1. (0001) face of wurtzite-structure ZnO after hydroxylation, carrying 5.6 OH bridges per nm², Sn atom (in C3H10NOSn; bonded to O, C and N, and to 2 O of the surface) of the adsorbed product of the step O-SnMe(NMe2)2* + H2O → O-SnMe(NMe2)(OH)* + HNMe2 (earlier: SnMe(NMe2)3 binds at O-H and loses NMe2 as HNMe2), surface concentration Γ = 0.92 nm⁻²: HSE06 ΔSCF on r2SCAN+rVV10 geometries (remark: its lab check passed, but had no case like this; the slab has an unscreened polarization field; the slab's own field lowers the top's lines by roughly 0.2 eV against the substrate's; its calibration, in a metal, may not carry over; the product may have lower forms) core-level Sn 3d5/2 binding energy (from the vacuum level of the adsorbate-free surface, calibrated to one measured line) 489.53 eV
2. α-cristobalite SiO2(101) with 4.9 single silanols per nm², Sn atom (in C8H21N2Sn; bonded to 2 N and C, and to O of the surface) of the adsorbed product of the step O-H* + Sn(tBu)(NMe2)3 → O-Sn(tBu)(NMe2)2* + HNMe2, coverage 0.61 per nm²: r2SCAN ΔSCF on r2SCAN+rVV10 geometries (remark: its lab check passed, but had no case like this; its calibration, in a metal, may not carry over; the product may have lower forms) core-level Sn 3d5/2 binding energy (from the vacuum level of the adsorbate-free surface, calibrated to one measured line) 492.47 eV